First-principles data

The Bi–Ca antisite pair in anti-K2NiF4-type Ca4Bi2O (charge: 0) was studied in r2SCAN+rVV10, where its close anti-site pair energy equals 7.22 eV.